{"compound": "a-SiO2 (4.1 F/nm²)", "system": "etch step (*O)SiF3 + H2O(g) → *OH + SiF3(OH)(g) (H2O breaking the last Si-O back bond; once the site has reacted with 2 HF), Si site with initial Si-F bond lengths of 1.56, 1.57 and 1.57 Å and Si-O of 1.60 Å, cleavage of the 1.60 Å bond, 1.45 nm² surface cell", "method": "transition-state theory on RPBE//r²SCAN+rVV10", "remark": "r2SCAN+rVV10 missed its lab check on barriers; one patch of a glass that a learned potential made; one site of one small amorphous model; the surface is metastable, as it has a lower form", "log10 of the rate of passage through the TS in s⁻¹ per free site from the gas-phase reactant at 1 Torr and 25 °C": -18.3, "log10 of the rate of passage through the TS in s⁻¹ per free site from the gas-phase reactant at 1 Torr and 250 °C": -9.7, "log10 of the rate of passage through the TS in s⁻¹ per free site from the gas-phase reactant at 1 Torr and 600 °C": -5.1, "log10 of the forward rate constant (s⁻¹) at 25 °C, starting from the adsorbed reactant": -13.3, "log10 of the forward rate constant (s⁻¹) at 250 °C, starting from the adsorbed reactant": -2.7, "log10 of the forward rate constant (s⁻¹) at 600 °C, starting from the adsorbed reactant": 2.9}